1. a Si vacancy near the interface of SiO2 on relaxed Si0.75Ge0.25(001), 1.2 Å into the Si0.75Ge0.25 from interface 1, at a site bonded to 1 Ge + 1 O + 2 Si: TASK (remark: one site in one model; includes a wider rearrangement of the stack; its rebonding leaves an atom further out short of a bond; not converged with the cell's size; the same calculation in HSE06 missed its lab check) transition level above valence band of Si0.75Ge0.25 (0/-1) 0.51 eV, transition level above valence band of Si0.75Ge0.25 (-1/-2) 0.94 eV